compound, method, remark, result, measured
B1 sodium hydride (100) on cubic Ca3BiN(100), r²SCAN+rVV10, -, work of separation 0.541 J m-2; shortest interatomic distance across the interface 2.34 Å; interface dipole potential step ΔV -0.321 eV, -
L12 AuCu3, r²SCAN, -, formation energy -0.04 eV/atom, "formation enthalpy -26.8 kJ/mol, or -0.0694 eV/atom (L12)"
"rhombohedral cesium dichloroiodide (01-12) on a monoclinic barium bismuthate (001) substrate, lattice match 2", r²SCAN+rVV10 with HSE06 band edges, -, valence band offset of CsICl2 with respect to BaBiO3 -1.05 eV; conduction band offset of CsICl2 with respect to BaBiO3 1.57 eV, -
orthorhombic iridium monosilicide (101) on β-TeO3(0001), r²SCAN+rVV10, -, shortest interatomic distance across the interface 1.62 Å, -
lithium metasilicate (100)–rhodium(001) interface, r²SCAN+rVV10 with HSE06 band edges, -, Schottky barrier height for electrons 3.22 eV, -
hexagonal magnesium(10-10) on top of trigonal lanthanum oxyselenide (01-11), r²SCAN+rVV10 with HSE06 band edges, this method failed a lab check: a barrier's change between two metals on one substrate, Schottky barrier height for electrons 0.825 eV; Schottky barrier height for holes 2.44 eV, -
In0.125Al0.875As/AlAs on In0.0625Ga0.9375As(001), HSE06 with spin–orbit coupling, -, conduction band offset of AlAs with respect to In0.125Al0.875As -0.0572 eV; valence band offset of In0.125Al0.875As with respect to AlAs 0.121 eV; theoretical band gap of In0.125Al0.875As 1.91 eV; theoretical band gap of AlAs 1.97 eV, -
L12 ThRh3(100) on fcc copper(100), r²SCAN+rVV10, -, work of separation 4.01 J m-2; shortest interatomic distance across the interface 2.51 Å; contact potential difference (CPD) 0.172 eV, -
Fm-3m TiN(100) on F-43m CdS(100), r²SCAN+rVV10 with HSE06 band edges, this method failed a lab check: a barrier's change between two metals on one substrate, Schottky barrier height for electrons -0.236 eV; Schottky barrier height for holes 2.35 eV, -
"Fm-3m Ag(100) on Fm-3m SrF2(111), fit 2", r²SCAN+rVV10 with HSE06 band edges, this method failed a lab check: a barrier's change between two metals on one substrate, Schottky barrier height for electrons 3.25 eV; Schottky barrier height for holes 5.82 eV, -
cubic gallium arsenide (110) on a tetragonal lanthanum oxyfluoride (100) substrate, r²SCAN+rVV10 with HSE06 band edges, -, valence band offset of GaAs with respect to LaOF 3.23 eV; conduction band offset of GaAs with respect to LaOF -1.86 eV, -
CdSSe (Se fraction 0.75)–aluminum antimonide heterointerface (substrate: InAs(110)), HSE06 with spin–orbit coupling, -, valence band offset of CdS0.25Se0.75 with respect to AlSb -1.35 eV; theoretical band gap of CdS0.25Se0.75 1.48 eV; theoretical band gap of AlSb 1.36 eV, -